First-principles data

Q: What does GAM give for Mn4FeNi5 (#12)?
A: The magnetic moment per atom is 2.19 μB per atom.

Task: estimate the r²SCAN+rVV10 result for the (010) facet of Rb4NiO4 (#12) (slab thickness = 12.7 Å).
Answer: magnetic moment per atom 0.22 μB per atom

Q: What does HSEsol give for nickel(II) metavanadate (#38)?
A: The magnetic moment per atom is 0.22 μB per atom.

Q: What does GGA-PBEsol give for Mn2PtNi9 (#65)?
A: The magnetic moment per atom is 0.94 μB per atom.

Q: What does LDA give for the (110) facet of VPd2Zn (#123) (slab thickness = 7.7 Å) (remark: doubtful: the result may owe much to the strain of another method's geometry)?
A: The magnetic moment per atom is 0.18 μB per atom.

Task: estimate the LDA+U+SOC result for Cm3CdO4 (Pm-3m) (remark: not the ground state).
Answer: magnetic moment per atom 2.50 μB per atom

Q: What does GGA-PBEsol give for Hf5VNb2Co4 (#139)?
A: The magnetic moment per atom is 0.33 μB per atom.

Q: What does r²SCAN give for MnFe2Co8Ni (Cmm2)?
A: The magnetic moment per atom is 1.96 μB per atom.

Task: estimate the r²SCAN result for RbCuMnTeS (C2221) (remark: not the ground state).
Answer: magnetic moment per atom 1.00 μB per atom

Task: estimate the r²SCAN result for a (110)-oriented film of MnCo2Al (~10 Å thick, outermost Al replaced by Si).
Answer: magnetic moment per atom 1.30 μB per atom

Q: What does GGA-PBEsol give for the (11-20) facet of Ir2Co5 (#166) (slab thickness = 6.5 Å)?
A: The magnetic moment per atom is 1.30 μB per atom.

Task: estimate the GGA-PBEsol result for the (001) surface of InCrO3 (Pnma) (10.3 Å film) (remark: not the ground state; doubtful: the k-mesh, or the interpolation on it, may be too coarse).
Answer: magnetic moment per atom 0.60 μB per atom

Q: What does HSE12 give for the (10-10) surface of Ta2RuFe3 (P63/mmc) (8.2 Å film)?
A: The magnetic moment per atom is 1.39 μB per atom.

Task: estimate the r²SCAN result for Fe2RuSn3 (#74).
Answer: magnetic moment per atom 0.82 μB per atom

Q: What does GGA-PBEsol give for the (110) facet of VAlO3 (#11) (slab thickness = 10.4 Å) (remark: not the ground state)?
A: The magnetic moment per atom is 0.40 μB per atom.

Task: estimate the r²SCAN result for the (110) surface of Mn2RuSn (F-43m) (4.3 Å film).
Answer: magnetic moment per atom 2.10 μB per atom

Task: estimate the r²SCAN result for the (10-10) facet of CrNi5 (#189) (slab thickness = 11.0 Å).
Answer: magnetic moment per atom 1.06 μB per atom

Q: What does r²SCAN give for the (100) facet of Co2Ni8Zn (#12) (slab thickness = 18.2 Å)?
A: The magnetic moment per atom is 0.82 μB per atom.

Q: What does HSE12 give for the (0001) surface of VSn2 (P6222) (9.7 Å film)?
A: The magnetic moment per atom is 0.80 μB per atom.

Q: What does GGA-PBEsol give for CoPt8 (#139)?
A: The magnetic moment per atom is 0.44 μB per atom.

Q: What does r²SCAN give for the (10-11) facet of VNi6Ge6 (#191) (slab thickness = 11.3 Å)?
A: The magnetic moment per atom is 0.31 μB per atom.

Task: estimate the r²SCAN result for the (001) facet of MoSn2O6 (#136) (slab thickness = 4.9 Å).
Answer: magnetic moment per atom 0.19 μB per atom

Q: What does LDA give for Co2Cu5 (#166)?
A: The magnetic moment per atom is 0.44 μB per atom.

Task: estimate the r²SCAN+D3(BJ)-ATM result for the (001) surface of Sr2CuP2O8 (C2/m) (18.8 Å film) (remark: not the ground state).
Answer: magnetic moment per atom 0.08 μB per atom